Calculated properties

Formula  Symmetry  Case  Functional  Remark  Result
Na2LiTeF  P4/mmm  -  HSE06 hybrid DFT  doubtful: the cell and its end members may not have kept one structure  excess enthalpy over a mechanical mixture of Pm-3m Na3TeF and Pm-3m Li3TeF 40.73 meV per atom
Hf3RhCu2  -  (110) film, ~9 Å slab cut parallel to {110} of the cubic parent structure, with Au occupying the outermost Cu sites  rev-vdW-DF2  -  N(E) within ~0.2 eV of EF 0.869 states/eV per atom
CaRuO4  I41/amd  Ir substituting for Ru, 1 in 8  r2SCAN meta-GGA  doubtful: two programs disagree under PBEsol  ΔE_sub 2.06 eV
Hf4NiPtSi6  Fmm2, No. 42  -  optPBE-vdW  -  N(E) within ~0.4 eV of EF 0.313 states/eV per atom; excess enthalpy over a mechanical mixture of Fmmm Hf2NiSi3 and Fmmm Hf2PtSi3 1.256 meV per atom
Tl4InBr5  I4/m  -  DFT (PBEsol)  -  calculated minimum direct band gap 1.484 eV
MgLa2Co2  P4/mbm  (101) surface, 8.7 Å film  DFT (PBEsol)  -  surface energy γ 0.72 J m-2
MnIr2Al4  R-3m, No. 166  -  DFT (PBEsol)  -  transverse elastic wave velocity in the polycrystal 3.026 km s⁻¹; Debye temperature from elastic constants 410.6 K
ScNiAl4  P2_1/m, No. 11  -  r2SCAN meta-GGA  -  E_f -0.54 eV/atom
BaCo2N2  -  (101) film, thickness: approx. 8 Å, indexing: ordered cell, substitution: Fe for outermost Co  BEEF-vdW  doubtful  electron work function 3.50 eV
MgCdZn2Te4  I-4, No. 82  Ga incorporated on the Zn sublattice (GaZn) (site 1 of 2), 1 of 8 replaced  HSE06 hybrid DFT  -  calculated largest energy gap near the Fermi level 1.616 eV; calculated E_LUMO − E_HOMO 0.000 eV
Hf2Fe2IrRhAlIn  I212121  -  TPSS  doubtful: it includes the strain energy of another functional's geometry  excess enthalpy over a mechanical mixture of P-4m2 Hf2Fe2IrRhAl2 and P-4m2 Hf2Fe2IrRhIn2 3.458 meV per atom
In5Ga2P6As  P1, No. 1  -  r2SCAN meta-GGA  -  calculated largest energy gap near the Fermi level 1.105 eV; calculated E_LUMO − E_HOMO 1.105 eV